Computed values

formula & space group & case & functional & remark & result & expt. \\
\hline
CaZrN$_{2}$ & #129 & - & r2SCAN & - & volumetric mass density 4.120 g/cm3; average nearest-neighbor distance 2.125 Å; lattice constant a 3.954 Å; lattice parameter c 8.215 Å; mean distance d$_{avg}$ of the 5 nearest atoms from the Zr site 2.121 Å & - \\
CsRbS & #166 & - & SCAN & - & theoretical min. direct gap 2.506 eV & - \\
Cs$_{4}$RbAgO$_{2}$Te & #123 & - & MACE-MPA-0 (machine-learned potential) & - & elastic tensor component C$_{44}$ 5.83 GPa; highest Γ-point phonon frequency of the simulation cell 474.4 cm-1; alloy formation enthalpy from the P4/mmm parent compounds Cs$_{5}$AgO$_{2}$Te and Rb$_{5}$AgO$_{2}$Te 11.91 meV atom⁻¹; VRH Poisson's ratio 0.318; isotropic aggregate V$_{P}$ 2.668 km/s; transverse elastic wave velocity in the polycrystal 1.379 km/s & - \\
ZnIn$_{2}$GeO$_{6}$ & #146 & - & rMS-RPBEl & - & harmonic average of the effective mass of holes over crystal directions 2.023 m_0 & - \\
wurtz-stannite MgCu$_{2}$SiS$_{4}$ & - & (010) plane strained biaxially by -2.4% & LDA & - & theoretical min. direct gap 1.823 eV & unstrained MgCu2SiS4 (orthorhombic, Pmn21): band gap = 3.2 eV \\
SnBeSeTe & #186 & - & HSE06 & - & theoretical min. direct gap 2.385 eV; harmonic average of the effective mass of holes over crystal directions 0.346 m_0 & - \\
Ta$_{2}$PtCu$_{3}$ & #166 & - & LDA & - & density of states within about 0.2 eV of the Fermi energy 1.111 states/eV per atom & - \\
Cd6S5Se & Pmm2 & - & r2SCAN & - & effective mass of electrons 0.14 m_0 & - \\
Cd$_{4}$Zn$_{4}$S$_{5}$Se$_{3}$ & #160 & - & PBEsol & - & theoretical band gap 0.7 eV & - \\
moncheite (PtTe$_{2}$) & - & - & PBEsol & without LO-TO splitting & highest phonon wavenumber at q = 0 (without LO–TO splitting) 170 cm-1 & - \\
MgHgTe$_{2}$ & #115 & same cell size and shape as CdHgTe$_{2}$ & r2SCAN & - & theoretical min. direct gap 0.932 eV & - \\
Sr$_{2}$Ga$_{2}$Al$_{2}$TeS$_{7}$ & #8 & ε = +2.4% along [100], all other strain components zero & r2SCAN & - & average nearest-neighbor distance 2.416 Å; smallest first-neighbour distance of sulfur 2.267 Å & - \\
In$_{3}$AsSb$_{2}$ & #119 & - & r2SCAN & - & lattice constant a 4.534 Å; lattice parameter c 19.21 Å; volumetric mass density 5.575 g/cm3; average nearest-neighbor distance 2.756 Å & - \\
Ag$_{2}$CdGeTe$_{2}$Se$_{2}$ & #5 & - & GW (G0W0 from r²SCAN) & - & theoretical min. direct gap 0.613 eV & - \\
LiAg$_{2}$Cu$_{2}$ & #63 & - & r2SCAN & - & average distance from Li to its 12 nearest neighbors 2.764 Å & - \\
Hf$_{2}$TiN & #194 & - & LDA & - & density of states within about 0.2 eV of the Fermi energy 0.902 states/eV per atom & - \\
Y$_{3}$Cu$_{2}$Al & #123 & - & SevenNet-l3i5 (machine-learned potential) & - & K$_{0}$ 70 GPa & - \\
Na$_{2}$BaS$_{2}$ & #164 & - & PBEsol & - & theoretical band gap 2.9 eV & - \\
SbNS2Cl6 & Immm & at 2 GPa & r²SCAN+D3(BJ) & - & theoretical band gap 1.6 eV & - \\
Sc$_{2}$GaAlN$_{4}$ & #12 & at p = 4 GPa & HSE06 & - & theoretical band gap 2.3 eV & - \\
Cu$_{3}$SbS$_{4}$ & #215 & - & WC & - & density of states within about 0.4 eV of the Fermi energy 0.384 states/eV per atom & - \\
Sn$_{2}$Ge$_{5}$Si & #156 & -3% uniaxial strain parallel to [0001] & PET-OMat-S (machine-learned potential) & - & energy difference ΔE with respect to the unstrained lattice 8.434 meV atom⁻¹; uniaxial stress (tension positive) -3.416 GPa & - \\
MgCd$_{3}$O$_{4}$ & #215 & - & PET-OMAD-S (machine-learned potential) & - & average volume per atom 15 Å3/atom & - \\
InGa$_{6}$P$_{5}$As$_{2}$ & #160 & -2.25% uniaxial strain parallel to [11$\bar{2}$0] & PET-OMat-S (machine-learned potential) & - & lowest zone-centre optic mode frequency (negative when imaginary) 32.26 cm-1 & - \\